According to r2SCAN+rVV10, the (10-10) face of hexagonal Ga<sub>3</sub>CoTi<sub>2</sub> (P6<sub>3</sub>/mmc) (13.0 Å thick film) has a magnetization M of 0.46 μB/atom.
At the GGA-PBEsol level, the (110) face of tetragonal Ni<sub>3</sub>CoSc<sub>4</sub> (P4/mmm) (8.8 Å thick film) shows a magnetization M of 0.00 μB/atom.